Relaxed structures from a DFT study of Si on C's site near the interface of SiO2 on 4H-SiC(11-20)

They can include metastable forms and reference structures, such as a clean host or a free molecule. Learned potentials proposed many of the starting structures, and made any amorphous part.

A periodic cell (C159H8O114Si213, charge +1, net moment 1 μB), relaxed in HSE06:
494
Lattice="10.6618 10.0772 0 -10.6618 10.0772 0 0.455 0.5969 26.1351" pbc="T T T"
C -2.559 12.191 0.541
C 8.104 12.191 0.541
C -4.248 9.519 0.618
C 6.415 9.519 0.618
Si -7.863 10.228 0.631
Si 2.799 10.228 0.631
C -7.836 12.151 0.597
C 2.826 12.151 0.596
Si 4.572 5.187 0.735
C -6.112 7.075 0.666
C 4.55 7.075 0.669
Si -4.321 7.62 0.671
Si 6.342 7.62 0.672
Si -2.546 10.287 0.726
Si 8.116 10.287 0.727
Si 4.571 15.264 0.732
Si 1.024 2.634 0.776
C 0.935 4.53 0.792
C -4.326 4.595 0.834
Si -0.739 5.351 0.8
C -0.611 7.22 0.751
C -9.584 9.513 0.758
C 1.078 9.512 0.757
Si 1.024 12.712 0.776
Si -4.332 12.803 0.781
Si 6.331 12.802 0.78
C 0.934 14.607 0.79
C -4.326 14.672 0.836
Si -0.74 15.429 0.799
C -0.612 17.298 0.75
Si 1.174 7.669 0.899
Si 1.173 17.747 0.899
Si -1.642 2.727 2.144
Si -1.642 12.805 2.144
Si 0.125 0.17 2.228
C -3.39 7.107 2.228
C 7.271 7.107 2.23
Si -1.616 7.771 2.238
C -6.988 9.615 2.201
C 3.674 9.614 2.203
C -1.648 9.657 2.239
C 9.014 9.657 2.239
Si -5.214 10.224 2.164
Si 0.125 10.248 2.226
Si 5.449 10.224 2.164
Si -6.965 12.742 2.192
Si 3.698 12.742 2.19
C 3.684 14.626 2.25
Si -1.615 17.848 2.239
C 0.119 2.054 2.268
C 3.684 4.549 2.253
C -1.635 4.618 2.28
Si -3.411 5.223 2.318
Si 1.912 5.159 2.296
Si -6.943 7.711 2.253
Si 3.72 7.711 2.255
C -5.201 12.112 2.267
C 0.119 12.131 2.268
C 5.461 12.111 2.266
C -1.635 14.696 2.28
Si 1.912 15.237 2.294
Si -3.411 15.301 2.32
C 1.985 7.029 2.381
C 1.985 17.107 2.38
C -4.306 9.616 3.728
C 6.356 9.615 3.729
Si -7.862 10.243 3.749
Si 2.801 10.244 3.749
C -7.869 12.135 3.745
C 2.793 12.134 3.744
C -2.529 12.165 3.726
C 8.133 12.163 3.726
Si 1.012 2.677 3.795
C -4.313 4.57 3.82
C 1.016 4.559 3.825
Si -0.751 5.211 3.811
Si 4.579 5.198 3.787
C -6.048 7.097 3.777
C -0.746 7.113 3.788
C 4.614 7.098 3.78
Si -4.283 7.731 3.764
Si 1.033 7.72 3.82
Si 6.381 7.731 3.767
C -9.634 9.607 3.766
C 1.027 9.608 3.767
Si -2.537 10.273 3.76
Si 8.127 10.271 3.762
Si -4.312 12.759 3.786
Si 1.013 12.757 3.794
Si 6.351 12.757 3.785
C -4.313 14.648 3.822
C 1.017 14.637 3.823
Si -0.75 15.29 3.811
Si 4.579 15.275 3.784
C -0.744 17.191 3.787
Si 1.037 17.795 3.824
Si 0.134 0.164 5.306
C 0.127 2.055 5.326
Si -1.645 2.689 5.291
C -1.644 4.578 5.335
C 3.688 4.572 5.324
Si -3.42 5.206 5.336
Si 1.914 5.197 5.34
C -3.409 7.103 5.311
C 1.926 7.095 5.345
C 7.257 7.104 5.311
Si -6.962 7.723 5.303
Si -1.643 7.735 5.309
Si 3.705 7.724 5.307
C -6.973 9.612 5.292
C -1.649 9.626 5.302
C 3.688 9.612 5.295
C 9.015 9.623 5.301
Si -5.2 10.245 5.281
Si 5.465 10.243 5.284
Si 0.13 10.25 5.3
C -5.2 12.137 5.319
C 0.127 12.137 5.326
C 5.462 12.135 5.318
Si -6.977 12.758 5.293
Si -1.646 12.773 5.291
Si 3.686 12.76 5.29
C 3.689 14.648 5.319
C -1.642 14.658 5.335
Si -3.418 15.285 5.338
Si 1.917 15.281 5.336
C 1.927 17.174 5.345
Si -1.634 17.81 5.315
C -6.081 7.098 6.837
C 4.588 7.101 6.843
Si -4.315 7.728 6.831
Si 1.017 7.735 6.835
Si 6.368 7.727 6.84
C -9.635 9.608 6.844
C -4.314 9.616 6.829
C 1.019 9.621 6.85
C 6.353 9.615 6.831
Si -7.861 10.241 6.833
Si 2.802 10.249 6.833
Si 8.13 10.247 6.837
Si -2.543 10.257 6.832
C -7.865 12.137 6.835
C -2.538 12.147 6.837
C 2.796 12.14 6.834
C 8.124 12.14 6.836
C -0.734 17.182 6.846
Si 1.017 2.676 6.858
C -4.309 4.573 6.866
C 1.022 4.57 6.873
Si -0.753 5.204 6.859
Si 4.58 5.205 6.856
C -0.752 7.106 6.853
Si -4.315 12.765 6.854
Si 1.021 12.775 6.853
Si 6.349 12.762 6.852
C -4.308 14.654 6.871
C 1.028 14.657 6.869
Si -0.746 15.289 6.859
Si 4.579 15.282 6.85
Si 1.039 17.8 6.862
C 0.12 2.037 8.388
Si -1.648 2.682 8.377
C -1.643 4.573 8.389
C 3.69 4.576 8.397
Si -3.419 5.206 8.39
Si 1.911 5.184 8.408
C -3.435 7.101 8.369
C 1.921 7.097 8.389
C 7.282 7.102 8.362
Si -6.965 7.721 8.371
Si -1.686 7.736 8.355
Si 3.714 7.731 8.376
C -6.974 9.607 8.372
C -1.653 9.625 8.376
C 3.687 9.615 8.378
C 9.019 9.613 8.375
Si -5.202 10.243 8.373
Si 5.47 10.25 8.374
Si 0.108 10.299 8.358
C -5.201 12.139 8.395
C 5.462 12.143 8.395
C 0.123 12.171 8.394
Si -6.979 12.756 8.375
Si -1.653 12.779 8.38
Si 3.685 12.768 8.371
C -1.637 14.66 8.392
C 3.693 14.653 8.389
Si -3.408 15.285 8.394
Si 1.92 15.286 8.401
C 1.924 17.179 8.396
Si -1.616 17.803 8.376
Si 0.131 20.308 8.378
Si 0.857 7.864 9.708
Si 1.001 2.628 9.928
C 1.005 4.499 9.911
C -4.297 4.584 9.933
Si -0.751 5.19 9.917
Si 4.601 5.191 9.929
C -6.073 7.096 9.899
C -0.803 7.101 9.899
C 4.674 7.095 9.861
Si -4.304 7.724 9.912
Si 6.428 7.732 9.889
C -9.645 9.615 9.927
C -4.313 9.611 9.913
C 6.362 9.625 9.913
C 0.992 9.693 9.911
Si -7.865 10.226 9.911
Si -2.544 10.251 9.916
Si 2.805 10.263 9.909
Si 8.138 10.251 9.911
C -7.87 12.116 9.901
C -2.535 12.143 9.923
C 2.789 12.146 9.901
C 8.127 12.146 9.922
Si -4.311 12.757 9.936
Si 1.014 12.778 9.947
Si 6.354 12.777 9.932
C -4.29 14.647 9.935
C 1.033 14.659 9.942
Si -0.741 15.288 9.921
Si 4.586 15.282 9.924
C -0.73 17.181 9.916
Si 1.039 17.802 9.928
C -3.394 7.107 11.448
C 7.301 7.105 11.44
Si -6.958 7.708 11.428
Si 3.975 7.822 11.41
C 9.013 9.62 11.449
Si -6.962 12.699 11.433
Si 3.675 12.766 11.432
C 0.111 2.063 11.513
Si -1.655 2.689 11.464
C 3.744 4.487 11.462
C -1.625 4.586 11.46
Si 1.931 4.914 11.482
Si -3.408 5.211 11.468
Si 1.948 7.085 11.48
Si -1.639 7.744 11.47
C -6.979 9.596 11.453
C -1.661 9.626 11.46
C 3.726 9.677 11.453
Si -5.21 10.234 11.454
Si 0.099 10.288 11.483
Si 5.484 10.301 11.45
C -5.192 12.114 11.48
C 0.11 12.174 11.512
C 5.464 12.176 11.479
Si -1.66 12.776 11.464
C 3.699 14.644 11.46
C -1.622 14.659 11.456
Si -3.396 15.284 11.465
Si 1.932 15.29 11.477
C 1.932 17.181 11.459
Si -1.595 17.812 11.455
Si 0.124 20.322 11.472
C -6.018 7.035 12.902
C 4.721 7.036 12.922
C -7.925 12.096 12.914
C 2.733 12.122 12.908
C -4.281 4.579 13.024
Si 4.612 5.147 13.002
Si -0.722 5.219 12.988
Si -4.291 7.738 12.964
Si 6.439 7.746 12.969
C -4.357 9.625 12.995
C 6.321 9.638 12.981
Si -7.894 10.218 12.989
Si -2.584 10.233 12.999
Si 8.098 10.232 12.982
Si 2.769 10.251 12.993
C -2.569 12.128 13.002
C 8.09 12.129 12.996
Si -4.325 12.758 13.037
Si 6.339 12.778 13.04
C -4.272 14.643 13.019
C 1.083 14.705 13.049
Si 4.596 15.237 13.007
Si -0.708 15.314 12.969
C -0.701 17.193 13
Si 1.078 17.818 13.011
C 0.999 19.693 13.011
Si 1.002 2.667 13.089
C 1.056 4.55 13.093
C -0.79 7.115 13.053
C 0.966 9.699 13.051
Si 1.016 12.814 13.068
Si 0.891 7.869 13.242
Si -6.812 7.681 14.399
Si 3.871 7.691 14.389
Si -7.092 12.672 14.431
Si 3.57 12.678 14.431
Si -1.687 2.724 14.454
C -1.635 4.607 14.49
Si -3.389 5.302 14.51
C -3.444 7.163 14.528
C 7.284 7.166 14.516
C -6.953 9.522 14.486
C 3.717 9.532 14.478
C -1.688 9.573 14.498
C 8.988 9.555 14.462
Si 10.695 10.202 14.52
Si -1.69 12.831 14.451
C -1.623 14.704 14.48
Si -3.372 15.385 14.5
C 2.072 17.285 14.532
Si -1.624 17.781 14.53
C 0.05 2.013 14.613
C 3.725 4.506 14.585
Si 1.986 5.311 14.604
C 2.072 7.214 14.565
Si -1.707 7.712 14.578
Si -5.227 10.222 14.58
Si 5.456 10.229 14.566
Si 0.009 10.279 14.559
C -5.305 12.122 14.562
C 5.357 12.124 14.559
C 0.057 12.156 14.617
C 3.724 14.577 14.588
Si 1.994 15.408 14.598
H 8.495 9.932 15.365
H -2.204 9.961 15.385
H -7.788 12.175 15.634
H 2.874 12.158 15.623
O -5.936 7.268 15.749
O 4.761 7.281 15.727
O 0.95 5.081 15.832
O -7.618 9.488 15.786
O -4.484 9.471 15.839
O 3.078 9.5 15.791
O 6.2 9.474 15.821
O 0.965 15.139 15.824
O -0.939 17.013 15.85
O -4.239 4.999 15.867
Si -0.659 5.317 15.925
O -0.988 6.925 15.87
O 0.575 9.49 15.873
O -5.185 12.774 15.854
O 5.463 12.764 15.859
O -4.236 15.096 15.854
Si -0.637 15.406 15.915
O 0.552 19.527 15.868
O 0.332 2.438 15.988
Si -4.408 7.827 15.996
Si 6.3 7.831 15.975
Si 1.807 8.448 16.002
O -2.21 12.441 15.972
O 8.452 12.414 15.974
O 0.33 12.553 16
Si -5.672 14.359 15.991
Si 4.979 14.352 15.995
Si 1.782 18.481 15.965
Si -0.978 2.806 16.95
Si -0.985 12.917 16.955
O -1.062 4.425 17.223
O -1.067 14.534 17.221
O 4.354 4.595 17.425
O -3.756 7.503 17.445
O 6.932 7.508 17.433
O 1.672 7.646 17.374
O 4.345 14.667 17.429
O 1.669 17.69 17.354
O -0.974 2.076 18.35
O -0.978 12.175 18.349
Si -3.524 8.133 18.935
Si 7.153 8.132 18.927
Si 1.714 7.812 18.982
O -2.077 8.874 18.986
O 8.593 8.883 18.986
Si -6.125 14.347 18.991
Si 4.536 14.349 18.994
Si 1.718 17.87 18.956
O -7.369 8.034 19.237
O -4.829 9.067 19.166
O 5.839 9.053 19.156
O 3.289 8.043 19.261
O -6.635 12.866 19.284
O 3.986 12.885 19.297
O 0.611 18.989 19.347
O 0.602 8.928 19.359
O -4.568 14.428 19.38
O 6.099 14.397 19.368
O -6.99 10.425 19.643
O 3.703 10.436 19.632
O 1.383 16.55 19.837
Si -1.348 2.121 19.918
O 3.69 5.295 19.876
O 1.373 6.488 19.85
Si -6.278 9.027 19.877
Si 4.398 9.032 19.88
Si -1.356 12.21 19.916
O 3.722 15.394 19.886
Si -0.853 9.219 20.011
Si -0.837 19.291 20.007
O 7.19 7.088 20.147
O 7.765 12.545 20.143
O -2.905 12.562 20.134
O -3.488 7.087 20.154
O 1.721 2.038 20.261
Si -7.359 11.83 20.259
Si 3.296 11.824 20.265
O 1.707 12.072 20.274
O 9.684 10.746 20.462
O -1.005 10.751 20.456
O -0.499 3.209 20.747
Si -3.795 13.793 20.654
Si 6.869 13.778 20.651
Si 2.442 5.713 20.802
O -0.499 13.286 20.751
Si 2.451 15.785 20.795
Si 0.984 3 21.326
O -2.936 4.875 21.33
Si 0.985 13.063 21.325
O -2.927 14.958 21.335
O 1.713 4.433 21.435
O -0.946 8.425 21.403
O -6.082 8.652 21.432
O 4.595 8.664 21.437
O 1.736 14.485 21.411
O -0.936 18.497 21.4
Si -3.499 6.357 21.596
Si -3.489 16.441 21.592
O -6.931 11.872 21.81
O 3.727 11.86 21.816
O -4.843 13.325 21.765
O 5.814 13.315 21.758
O 3.022 6.622 22.012
O 3.011 16.69 22.019
O -5.014 6.366 22.174
O 5.655 6.373 22.164
Si -6.265 7.368 22.395
Si 4.407 7.375 22.394
O -2.559 7.012 22.734
Si -5.653 12.294 22.681
Si 5.007 12.288 22.682
O -2.555 17.095 22.734
O 1.015 2.314 22.801
Si -1.68 8.359 22.832
O 1.011 12.389 22.805
Si -1.671 18.44 22.828
O -4.753 11.015 23.011
O 5.91 11.01 23.012
O -2.673 9.582 23.157
O 7.997 9.587 23.152
O -6.27 7.882 23.921
O 4.398 7.882 23.922
Si -3.466 10.745 23.946
Si 7.2 10.744 23.946
O -0.535 8.279 23.98
O -2.575 12.101 23.961
O 8.087 12.102 23.961
O -6.125 12.987 24.049
O 4.537 12.985 24.048
O -0.53 18.359 23.979
O -0.617 3.772 24.077
O -0.618 13.849 24.078
Si 0.862 3.135 24.182
Si 0.86 13.212 24.183
O 2.225 4.021 24.369
O 2.225 14.097 24.368
O -3.065 4.555 24.463
O -3.066 14.632 24.465
Si -2.011 3.302 24.773
Si -2.012 13.38 24.774
Si 3.642 3.664 25.139
Si 3.642 13.741 25.137
Si -6.706 8.344 25.39
Si 3.959 8.344 25.392
Si -0.36 8.975 25.419
O -4.179 10.474 25.404
O 6.485 10.471 25.403
Si -0.359 19.053 25.418
Si -2.891 5.787 25.529
O -3.213 7.406 25.485
O 7.447 7.406 25.485
O -6.792 9.98 25.498
O 3.871 9.98 25.499
O -1.511 10.107 25.547
O 9.15 10.107 25.546
Si -2.892 15.864 25.529
O 0.766 2.448 25.649
O 4.32 5.089 25.555
O 0.967 9.947 25.551
O 4.32 15.165 25.553
O 0.967 20.027 25.552
O -1.284 5.643 25.704
O 2.473 7.739 25.721
O 0.766 12.524 25.65
O -1.285 15.72 25.704
O 2.47 17.817 25.72
H -4.649 12.964 25.751
H 6.014 12.962 25.75
H 1.914 5.526 26.056
H 1.913 15.603 26.054

A periodic cell (C159H8O114Si213), relaxed in HSE06:
494
Lattice="10.6618 10.0772 0 -10.6618 10.0772 0 0.455 0.5969 26.1351" pbc="T T T"
C -2.56 12.191 0.54
C 8.103 12.19 0.54
C -4.249 9.52 0.619
C 6.416 9.519 0.618
Si -7.862 10.228 0.632
Si 2.799 10.228 0.629
C -7.836 12.151 0.596
C 2.825 12.152 0.594
Si 4.572 5.187 0.736
C -6.113 7.075 0.665
C 4.552 7.075 0.668
C -0.612 7.22 0.746
Si -4.322 7.62 0.67
Si 6.344 7.62 0.673
Si -2.547 10.287 0.727
Si 8.117 10.286 0.728
Si 4.571 15.264 0.733
Si 1.023 2.633 0.776
C 0.933 4.529 0.787
C -4.327 4.594 0.832
Si -0.74 5.351 0.798
C -9.583 9.513 0.758
C 1.077 9.513 0.751
Si 1.023 12.712 0.776
Si -4.332 12.803 0.782
Si 6.33 12.802 0.781
C 0.934 14.608 0.789
C -4.326 14.673 0.835
Si -0.74 15.429 0.8
C -0.612 17.298 0.75
Si 1.175 7.669 0.888
Si 1.174 17.746 0.901
Si -1.642 2.726 2.145
Si -1.642 12.805 2.145
Si 0.126 0.169 2.229
C -3.391 7.106 2.225
C 7.273 7.106 2.229
Si -1.616 7.77 2.236
C -6.988 9.614 2.2
C 3.674 9.614 2.2
C -1.648 9.657 2.235
C 9.015 9.656 2.238
Si -5.214 10.224 2.166
Si 0.125 10.248 2.224
Si 5.448 10.223 2.165
Si -6.965 12.742 2.193
Si 3.697 12.742 2.191
C 3.684 14.625 2.248
Si -1.614 17.847 2.241
C 0.118 2.053 2.266
C 3.684 4.549 2.251
C -1.635 4.618 2.276
Si -3.412 5.223 2.318
Si 1.911 5.159 2.292
Si -6.943 7.711 2.254
Si 3.72 7.71 2.254
C -5.202 12.112 2.266
C 0.118 12.131 2.265
C 5.461 12.11 2.265
C -1.634 14.696 2.279
Si 1.912 15.237 2.295
Si -3.411 15.301 2.321
C 1.985 7.029 2.365
C 1.985 17.107 2.378
C -4.306 9.615 3.726
C 6.357 9.614 3.727
Si 2.8 10.242 3.749
C -7.869 12.134 3.744
C 2.793 12.134 3.742
C -2.529 12.165 3.724
C 8.133 12.162 3.724
Si 1.012 2.677 3.795
C -4.313 4.569 3.817
C 1.016 4.558 3.819
Si -0.751 5.211 3.809
Si 4.579 5.198 3.788
C -6.048 7.097 3.774
C -0.746 7.113 3.78
C 4.615 7.097 3.776
Si -4.283 7.731 3.764
Si 1.035 7.718 3.808
Si 6.382 7.73 3.768
C -9.633 9.607 3.765
C 1.027 9.608 3.759
Si -7.862 10.242 3.751
Si -2.536 10.272 3.761
Si 8.127 10.27 3.763
Si -4.311 12.758 3.787
Si 1.012 12.756 3.794
Si 6.351 12.756 3.786
C -4.312 14.648 3.821
C 1.018 14.637 3.822
Si -0.749 15.289 3.812
Si 4.579 15.274 3.785
C -0.743 17.19 3.785
Si 1.037 17.795 3.825
Si 0.135 0.163 5.307
C 0.128 2.053 5.323
Si -1.644 2.689 5.292
C -1.643 4.576 5.33
C 3.688 4.572 5.322
Si -3.418 5.205 5.336
Si 1.913 5.2 5.335
C -3.41 7.102 5.305
C 1.925 7.096 5.318
C 7.258 7.103 5.309
Si -6.962 7.722 5.303
Si -1.641 7.733 5.308
Si 3.702 7.721 5.305
C -6.972 9.611 5.29
C -1.649 9.625 5.297
C 3.689 9.611 5.292
C 9.016 9.621 5.3
Si -5.199 10.244 5.283
Si 0.132 10.248 5.299
Si 5.465 10.241 5.285
C -5.199 12.136 5.317
C 0.128 12.137 5.322
C 5.463 12.133 5.316
Si -6.977 12.759 5.294
Si -1.645 12.771 5.292
Si 3.686 12.757 5.292
C 3.69 14.647 5.317
C -1.642 14.657 5.334
Si -3.417 15.284 5.34
Si 1.918 15.28 5.337
C 1.928 17.173 5.343
Si -1.633 17.808 5.316
C -6.081 7.097 6.833
C -0.751 7.105 6.84
C 4.59 7.1 6.839
Si -4.314 7.726 6.831
Si 1.028 7.727 6.82
Si 6.366 7.725 6.84
C -9.634 9.607 6.843
C -4.312 9.615 6.826
C 1.018 9.62 6.838
C 6.354 9.614 6.83
Si -7.859 10.241 6.834
Si 2.799 10.244 6.834
Si 8.13 10.246 6.838
Si -2.539 10.253 6.834
C -7.864 12.136 6.834
C -2.537 12.146 6.834
C 2.797 12.139 6.832
C 8.126 12.139 6.834
C -0.733 17.181 6.846
Si 1.019 2.678 6.858
C -4.308 4.572 6.863
C 1.022 4.567 6.866
Si -0.751 5.206 6.857
Si 4.58 5.206 6.857
Si -4.313 12.764 6.855
Si 1.021 12.772 6.854
Si 6.351 12.76 6.853
C -4.307 14.653 6.869
C 1.03 14.656 6.867
Si -0.745 15.287 6.86
Si 4.581 15.28 6.851
Si 1.04 17.798 6.863
C 1.917 7.1 8.325
C 0.123 2.036 8.387
Si -1.644 2.683 8.377
C -1.64 4.571 8.385
C 3.691 4.575 8.395
Si -3.414 5.207 8.389
Si 1.91 5.197 8.401
C -3.434 7.101 8.36
C 7.281 7.101 8.362
Si -6.961 7.718 8.371
Si -1.676 7.73 8.357
Si 3.701 7.723 8.373
C -6.971 9.605 8.371
C -1.652 9.623 8.369
C 3.688 9.612 8.376
C 9.02 9.611 8.374
Si -5.197 10.241 8.374
Si 5.467 10.246 8.376
Si 0.115 10.29 8.361
C -5.199 12.137 8.394
C 5.464 12.141 8.394
C 0.123 12.169 8.388
Si -6.978 12.758 8.377
Si -1.65 12.775 8.379
Si 3.686 12.763 8.372
C -1.636 14.659 8.39
C 3.696 14.651 8.388
Si -3.408 15.284 8.396
Si 1.922 15.282 8.402
C 1.927 17.177 8.395
Si -1.618 17.802 8.377
Si 0.133 20.309 8.379
Si 0.908 7.826 9.722
Si 1.006 2.638 9.928
C 1.012 4.501 9.91
C -4.292 4.582 9.931
Si -0.743 5.2 9.914
Si 4.598 5.194 9.931
C -6.066 7.094 9.897
C -0.805 7.102 9.878
C 4.668 7.094 9.864
Si -4.293 7.721 9.91
Si 6.418 7.728 9.891
C -9.642 9.613 9.926
C -4.307 9.608 9.912
C 6.363 9.623 9.913
C 0.992 9.692 9.893
Si -7.862 10.227 9.911
Si -2.533 10.244 9.916
Si 8.137 10.249 9.911
Si 2.797 10.252 9.911
C -7.867 12.115 9.901
C -2.532 12.139 9.922
C 2.793 12.142 9.899
C 8.131 12.144 9.921
Si -4.307 12.755 9.937
Si 1.016 12.768 9.945
Si 6.357 12.774 9.932
C -4.29 14.645 9.935
C 1.035 14.654 9.94
Si -0.739 15.284 9.921
Si 4.591 15.279 9.923
C -0.728 17.178 9.915
Si 1.041 17.8 9.928
C -3.381 7.105 11.446
C 7.299 7.103 11.441
Si -6.952 7.706 11.426
Si 3.952 7.803 11.425
C 9.015 9.618 11.447
Si -6.961 12.705 11.434
Si 3.677 12.759 11.431
C 0.116 2.063 11.513
Si -1.648 2.691 11.462
C 3.745 4.488 11.465
C -1.618 4.584 11.46
Si 1.932 4.942 11.487
Si -3.397 5.21 11.466
Si 1.921 7.108 11.475
Si -1.61 7.734 11.466
C -6.974 9.594 11.451
C -1.65 9.62 11.459
C 3.726 9.67 11.455
Si -5.203 10.232 11.453
Si 0.119 10.266 11.482
Si 5.479 10.293 11.451
C -5.189 12.112 11.48
C 0.117 12.164 11.512
C 5.467 12.171 11.478
Si -1.652 12.768 11.463
C 3.703 14.64 11.458
C -1.62 14.654 11.454
Si -3.395 15.281 11.465
Si 1.936 15.285 11.475
C 1.936 17.177 11.456
Si -1.596 17.809 11.454
Si 0.126 20.323 11.471
C -6.01 7.032 12.898
C 4.722 7.036 12.937
C -7.922 12.093 12.914
C 2.739 12.117 12.909
C -4.276 4.577 13.021
Si -0.711 5.223 12.99
Si 4.612 5.151 13.005
Si -4.279 7.735 12.96
Si 6.434 7.742 12.973
C -4.349 9.622 12.993
C 6.322 9.636 12.983
Si -7.89 10.218 12.986
Si -2.57 10.225 12.997
Si 2.771 10.24 12.999
Si 8.099 10.228 12.98
C -2.564 12.123 13.001
C 8.094 12.125 12.992
Si -4.32 12.755 13.036
Si 6.343 12.774 13.037
C -4.27 14.64 13.02
C 1.087 14.7 13.047
Si 4.603 15.234 13.002
Si -0.704 15.308 12.967
C -0.696 17.188 12.996
Si 1.082 17.815 13.007
C 1.004 19.689 13.007
Si 1.007 2.674 13.092
C 1.065 4.549 13.102
C -0.771 7.114 13.062
C 0.976 9.689 13.064
Si 1.02 12.804 13.067
Si 0.957 7.835 13.256
Si -1.684 2.72 14.449
Si -6.805 7.678 14.394
Si 3.864 7.685 14.409
Si -7.088 12.672 14.43
Si 3.575 12.675 14.428
Si -1.682 12.824 14.45
C -1.633 4.601 14.489
Si -3.382 5.301 14.507
C -3.436 7.162 14.527
C 7.292 7.162 14.517
C -6.947 9.518 14.482
C 3.722 9.529 14.493
C 8.993 9.55 14.458
C -1.68 9.568 14.5
C -1.617 14.699 14.479
Si -3.367 15.381 14.498
C 2.078 17.281 14.527
Si -1.618 17.776 14.526
Si 0.036 20.277 14.515
C 0.053 2.007 14.612
C 3.729 4.501 14.59
Si 1.989 5.32 14.625
C 2.081 7.214 14.641
Si -1.691 7.705 14.571
Si -5.22 10.22 14.575
Si 5.457 10.226 14.57
Si 0.023 10.266 14.561
C -5.301 12.118 14.562
C 0.061 12.148 14.619
C 5.363 12.122 14.559
C 3.729 14.575 14.584
Si 1.999 15.403 14.593
H 8.5 9.927 15.361
H -2.199 9.956 15.385
H -7.782 12.168 15.632
H 2.88 12.162 15.624
O -5.931 7.266 15.746
O 4.775 7.28 15.743
O 0.946 5.055 15.845
O -7.613 9.484 15.783
O -4.482 9.469 15.839
O 3.079 9.513 15.809
O 6.215 9.476 15.822
O 0.973 15.138 15.823
O -0.93 17.01 15.847
O -4.235 5.001 15.866
Si -0.66 5.309 15.926
O -0.99 6.915 15.877
O 0.579 9.489 15.888
O -5.179 12.77 15.856
O 5.47 12.765 15.859
O -4.227 15.089 15.855
Si -0.63 15.402 15.911
O 0.556 19.523 15.864
O 0.33 2.423 15.992
Si -4.401 7.825 15.988
Si 6.311 7.832 15.973
Si 1.814 8.445 16.027
O -2.206 12.441 15.974
O 8.451 12.405 15.969
O 0.336 12.555 16.001
Si -5.666 14.356 15.986
Si 4.985 14.352 15.988
Si 1.787 18.479 15.957
Si -0.982 2.799 16.945
Si -0.979 12.916 16.951
O -1.071 4.415 17.224
O -1.058 14.534 17.221
O 1.673 17.691 17.35
O 4.363 4.593 17.423
O -3.758 7.505 17.446
O 6.952 7.51 17.432
O 1.666 7.673 17.421
O 4.35 14.67 17.424
O -0.981 2.068 18.348
O -0.973 12.175 18.348
Si -3.522 8.135 18.932
Si 7.168 8.131 18.924
Si 1.724 17.872 18.949
Si 1.708 7.837 19.018
O -2.076 8.877 18.989
O 8.601 8.895 18.99
Si -6.126 14.36 18.99
Si 4.539 14.357 18.988
O -7.366 8.044 19.233
O 5.849 9.041 19.163
O -4.824 9.072 19.172
O 3.283 8.059 19.307
O -6.622 12.876 19.295
O 3.956 12.91 19.304
O 0.619 18.99 19.349
O 0.605 8.961 19.398
O 6.102 14.38 19.362
O -4.573 14.457 19.396
O -6.982 10.434 19.647
O 3.746 10.455 19.634
O 1.392 16.55 19.831
Si -1.342 2.123 19.917
O 3.672 5.305 19.864
O 1.36 6.514 19.888
Si -6.275 9.032 19.877
Si 4.413 9.039 19.894
Si -1.36 12.22 19.911
O 3.745 15.42 19.881
Si -0.863 9.234 20.023
Si -0.827 19.298 20.009
O 7.218 7.087 20.146
O -2.908 12.581 20.121
O -3.488 7.088 20.152
O 7.77 12.538 20.156
O 1.728 2.049 20.259
Si -7.352 11.838 20.261
Si 3.296 11.827 20.268
O 1.702 12.044 20.282
O -1.031 10.763 20.47
O 9.702 10.752 20.468
Si 6.87 13.773 20.65
O -0.493 3.218 20.738
O -0.493 13.292 20.744
Si -3.796 13.805 20.656
Si 2.441 5.726 20.81
Si 2.463 15.785 20.785
Si 0.988 3.009 21.324
O -2.939 4.875 21.326
Si 0.989 13.058 21.318
O -2.917 14.958 21.343
O 1.717 4.44 21.443
O -0.961 8.432 21.409
O -6.086 8.653 21.433
O 1.758 14.472 21.385
O -0.928 18.503 21.402
O 4.613 8.678 21.453
Si -3.501 6.357 21.592
Si -3.474 16.445 21.591
O -6.931 11.878 21.815
O 3.724 11.867 21.821
O -4.84 13.33 21.769
O 5.813 13.316 21.758
O 3.039 6.624 22.021
O 3.009 16.686 22.019
O -5.016 6.367 22.171
O 5.669 6.379 22.158
Si -6.268 7.367 22.394
Si 4.422 7.381 22.398
O -2.564 7.007 22.735
Si -5.651 12.3 22.684
Si 5.007 12.29 22.684
O -2.544 17.098 22.736
O 1.012 2.318 22.797
Si -1.69 8.358 22.837
O 1.01 12.396 22.802
Si -1.665 18.445 22.829
O -4.754 11.018 23.012
O 5.911 11.014 23.013
O -2.685 9.578 23.164
O 7.999 9.589 23.15
O -6.272 7.882 23.92
O 4.416 7.881 23.928
Si -3.469 10.748 23.95
Si 7.202 10.746 23.946
O -0.541 8.279 23.98
O -2.575 12.102 23.96
O 8.09 12.103 23.959
O 4.538 12.989 24.049
O -0.524 18.364 23.979
O -0.616 3.773 24.076
O -6.122 12.992 24.051
O -0.619 13.851 24.077
Si 0.862 3.136 24.18
Si 0.86 13.216 24.182
O 2.227 4.02 24.366
O 2.225 14.1 24.363
O -3.065 4.554 24.462
O -3.066 14.633 24.464
Si -2.01 3.303 24.775
Si -2.013 13.38 24.775
Si 3.642 3.666 25.142
Si 3.641 13.743 25.138
Si -6.707 8.344 25.391
Si 3.964 8.345 25.392
Si -0.363 8.976 25.418
O -4.182 10.479 25.407
O 6.487 10.471 25.402
Si -0.358 19.055 25.421
Si -2.893 5.787 25.528
O -3.216 7.406 25.482
O 7.449 7.406 25.485
O 0.964 9.95 25.545
O -6.793 9.98 25.496
O 3.874 9.981 25.496
O -1.515 10.109 25.545
O 9.15 10.108 25.546
Si -2.891 15.865 25.531
O 0.768 2.447 25.646
O 4.319 5.09 25.555
O 0.766 12.527 25.647
O 4.319 15.167 25.551
O 0.967 20.028 25.552
O -1.286 5.643 25.701
O 2.473 7.743 25.707
H 6.015 12.963 25.749
O -1.284 15.721 25.704
O 2.469 17.817 25.719
H -4.648 12.967 25.751
H 1.912 5.525 26.051
H 1.913 15.604 26.053
